- ordered InP0.5As0.5 [Ima2, orthorhombic]: PBEsol configurational energy (R3m ordering taken as zero) -0.626 meV/atom
- Al2NP [R3m, rhombohedral], Pm ordered phase, 50% dissimilar pairs: revPBE+D3(BJ) (remark: doubtful: it includes the strain energy of another functional's geometry) configurational energy (R3m ordering taken as zero) 0.026 meV/atom
- GaAlAs2 [Ima2]: PBEsol configurational energy (R3m ordering taken as zero) 0.403 meV/atom